Computed values

Calculations on monoclinic C6H8N2O2 (P21/c, No. 14) (at 1.5 GPa) with r2SCAN+D3(BJ) yield a longest C bond length in the first coordination shell of 1.473 angstrom and a change in cell volume of -7.784 %.
With SevenNet-l3i5 (machine-learned potential), we obtain for tetragonal MoCrO6 (P4/mmm, No. 123) a C44 of 33.80 GPa, a Voigt-Reuss-Hill Poisson ratio ν_VRH of 0.294, an aggregate compressional wave velocity V_P of 8.239 km/s, an isotropic aggregate V_S of 4.448 km/s and a Debye temperature from elastic wave velocities of 619.4 K.
Calculations on Rb2Se5 (C2/m) (on the lattice of K2Se5) with WC (remark: doubtful: the gap is so narrow that the bands may be inverted) yield a hole eff. mass (directional harmonic avg.) of 0.406 mₑ.
Calculations on rhombohedral KHoSe2 (R-3m, No. 166) with r2SCAN+SOC yield a hole eff. mass (directional harmonic avg.) of 0.411 mₑ, a largest atomic spin magnetic moment of 3.762 μB and a largest absolute orbital contribution to an atom's magnetic moment of 0.990 μB.